breakdown of CH2CH already adsorbed on ruthenium (10-11) into CH2* and CH* by harmonic transition-state theory on r2SCAN+rVV10//rev-vdW-DF2 (remark: the same calculation in rev-vdW-DF2 missed its lab check on barriers) → log10 k_fwd (s⁻¹) at 200 °C 4.9, log10 k_fwd (s⁻¹) at 300 °C 6.4, log10 k_fwd (s⁻¹) at 400 °C 7.4, log10 k_b (s⁻¹ per site, unit coverages) at 300 °C -4.0
reaction between surface-bound ZnF and H that leaves Zn and HF adsorbed on the (110) plane of molybdenum by harmonic transition-state theory on r2SCAN+rVV10//rev-vdW-DF2 (remark: the same calculation in rev-vdW-DF2 missed its lab check on barriers; probably too high; only an estimate, as no saddle converged) → log10 of the forward rate constant in s⁻¹ at 200 °C, per site at unit coverages -4.3, log10 of the forward rate constant in s⁻¹ at 300 °C, per site at unit coverages -0.8, log10 of the forward rate constant in s⁻¹ at 400 °C, per site at unit coverages 1.7, log10 k_b (s⁻¹ per site, unit coverages) at 300 °C 11.7